According to G0W0 from r2SCAN + r2SCAN relaxation energies, interstitial Mo in alpha-Ga2O3 (R-3c) (remark: a lower state may be missing; less sure for a partly filled d or f shell; an unsure finite-size correction; the host's gap may be too narrow; the guest may have taken a host atom's site; not converged with the cell's size; not checked against measurements) has a transition level above valence band (+6/+5) of 1.46 eV.